DFT results

Formula, System, Method, "Lowest unoccupied level of the slab (after the step, with any gaseous product gone, relative to vacuum) [eV]"
β-Si3N4(0001) with NH2 at 6.0 × 10¹⁴ cm⁻² and NH at 6.0 × 10¹⁴ cm⁻², "reaction N-H* + BF3 → N-BF2* + HF (first ligand exchange), 1.50 nm² cell", HSE06-D3(BJ)//r2SCAN+rVV10, -0.88